Computed values

Sc7CBr12 (R3) / MS1 / density of states within about 0.4 eV of the Fermi level 0.376 states/eV per atom
Ti5In4Al (P4/mmm), (110) surface, 8.3 Å film / r²SCAN / mean distance to the nearest neighbour 2.866 Å / distance between the film's outermost nuclei 6.678 Å / shortest distance between two atoms 2.725 Å
Cu6Pt (R-3), neutral V_{Pt}, supercell size: 28 atoms / r²SCAN / mean outward shift of the defect site's first shell of neighbours -0.055 Å / largest shift of a host atom 0.066 Å
Y8SiAs4S3 (R-3m) / SOGGA / density of states within about 0.4 eV of the Fermi level 0.246 states/eV per atom
RuZrHf5S (P1) / PET-OMat-S (machine-learned potential) / volume 21 Å³/atom
MnSc2C2 (C2/m), (001) slab, film thickness 10.8 Å / GGA-PBEsol / surface energy 2.2 J/m2
Ge4SSe3 (Pm), Ga_{Ge} (site 3 of 4), Ga doping level: 6.25% / rev-vdW-DF2 / net spin moment of the cell 0.999 μB / largest spin moment on one atom 0.192 μB
AlSc4Y2N7 (R-3m), neutral V_{Y}, supercell size: 42 atoms / r²SCAN (remark: doubtful) / net spin moment of the cell 0.199 μB / largest spin moment on one atom 0.044 μB
HfFe2PbO6 (Amm2), neutral O_{i}, supercell size: 30 atoms / HISS (remark: not the ground state) / theoretical widest gap near the Fermi level 2.366 eV / theoretical gap between filled and empty levels 2.366 eV / net spin moment of the cell 30 μB / largest spin moment on one atom 4.033 μB
KNCO (R3m), (11-20) slab, film thickness 12.5 Å / BLYP / theoretical band gap 4.3 eV
AlWO4 (Cmmm), Ag_{W}, 1/4 substitution / AM05 (remark: doubtful: it includes the strain energy of another functional's geometry) / substitution energy 5.4 eV
Li2BeSiTe4 (I-4), Na substituting for Li (site 1 of 2), 1 in 8 / optB86b-vdW (remark: doubtful: it includes the strain energy of another functional's geometry) / substitution energy 0.5 eV
Al5P2Sb3 (I-4m2), (100) surface, 6.2 Å film / r²SCAN / ionization energy 5.0 eV
Mg2Cd3S5 (I-4m2), (100) surface, 4.1 Å film / WC / theoretical smallest direct gap 2.716 eV
wolframite-type TaScO4, Bi_{Ta}, 1/4 substitution / PET-OMat-S (machine-learned potential) / substitution energy 7.7 eV
Al2Hg2AuAg3Sc8 (Cm) / HSE12 (remark: doubtful: it includes the strain energy of another functional's geometry) / energy of mixing from Sc4Ag2HgAl and Sc4Au2HgAl in the R-3m structure -1.878 meV/atom